B₂NP [P6̄m2, #187], at 4.5 GPa | SevenNet-l3i5+D3(BJ) (machine-learned potential) | volume: 10.8 Å³ per atom
In₂AlGaSe₆ [R3, #146] | MACE-MPA-0 (machine-learned potential) | volume: 24.2 Å³ per atom
SnZn₃O₄ [P3m1, #156] | MACE-MPA-0 (machine-learned potential) | volume: 13.8 Å³ per atom
Hf₂TiRuN₄ [Pmmm, #47], at 2 GPa | LDA | volume: 10.3 Å³ per atom
RuNbO4 [Cmmm] | PET-OMat-S (machine-learned potential) | volume: 11.6 Å³ per atom
Ti2SeS [Pmm2], +3.6% biaxial strain in the (010) plane | GFN1-xTB (tight binding) | volume: 17.8 Å³ per atom
AgAu2 [Immm], -4.5% biaxial strain in the (001) plane | PBEsol | volume: 16.5 Å³ per atom
YRe₂SiC [Cmcm, #63], at 2 GPa | PBE | volume: 15.5 Å³ per atom
RbCoCrF₆ [C2/m, #12] | PBE+U | volume: 16.0 Å³ per atom
Mn₂HgCd [Fm3̄m, #225], -2.4% uniaxial strain along [111] | PET-OMat-S (machine-learned potential) | volume: 17.9 Å³ per atom
Ga₂PSb [P4̄m2, #115] | r2SCAN | volume: 24.3 Å³ per atom
B₆N₅Sb [Amm2, #38] | PBE+D3(BJ) | volume: 10.4 Å³ per atom
RbOH [Cmcm], +1% biaxial strain in the (001) plane | PET-OMat-S+D3(BJ) (machine-learned potential) | volume: 17.2 Å³ per atom
PtRuNi₂Si₄ [Pm, #6] | revPBE | volume: 13.7 Å³ per atom
YHF₂ [P4/mmm, #123] | LDA | volume: 19.3 Å³ per atom
TaNbO5 [I4mm] | PBE | volume: 19.1 Å³ per atom
InGaAs2 [P63mc], at 2 GPa | PBEsol | volume: 22.8 Å³ per atom
In₂Ga₃PSb₄ [R3m, #160] | PBE | volume: 30.7 Å³ per atom
BiSc₃SeTe₅ [Cm, #8] | PBE+D3(BJ) | volume: 28.4 Å³ per atom
RuNiAgAl [F-43m] | r2SCAN | volume: 13.8 Å³ per atom
cubic K₂SnBr₆ [Fm3̄m, #225], -0.8% biaxial strain in the (001) plane | PBEsol | volume: 32.1 Å³ per atom
LaLuY₂O₆ [Pm, #6], -3% uniaxial strain along [010] | PET-OMat-S (machine-learned potential) | volume: 14.2 Å³ per atom
RuFe₂Pt [P4/mmm, #123] | SevenNet-l3i5 (machine-learned potential) (remark: doubtful: it relaxed to a cell whose proportions differ from the given one's by over 8%) | volume: 13.5 Å³ per atom
ScGaTa₂O₈ [Imm2, #44], at 7.5 GPa | PET-OMat-S (machine-learned potential) | volume: 11.3 Å³ per atom